Calculated properties

Hf2Se3Te (space group Pm, no. 6), neutral selenium-on-tellurium antisite defect (Se_Te), 24-atom supercell by evGW0@r2SCAN => calculated widest gap near the Fermi level 0.806 eV, calculated gap between filled and empty levels 0.806 eV